{"formula": "orthorhombic Hf2TiV3In2C2", "sg": "Fmmm", "xc": "SevenNet-0 (machine-learned potential)", "remark": "doubtful: the cell and its end members may not have kept one structure", "excess enthalpy over a mechanical mixture of P4/mmm HfTi2InC and P4/mmm HfV2InC [meV/atom]": -3.814}